First-principles data

Q: What does rev-vdW-DF2 give for solid In2(C7H16NO2)2(Me)4 (C7H16NO2 has SMILES COCCNCC(C)(C)[O-]) (molecular crystal, P-1 symmetry, primitive-cell Z = 2, hypothetical structure with the Al analogue as template)?
A: The mean In-O bond length is 2.236 angstrom, the mean In-C bond length is 2.181 angstrom, the mean In-N bond length is 2.522 angstrom, the intermolecular d_min(H···H) is 2.19 angstrom, the intermolecular d_min(C···H) is 2.88 angstrom and the intermolecular d_min(O···H) is 2.63 angstrom.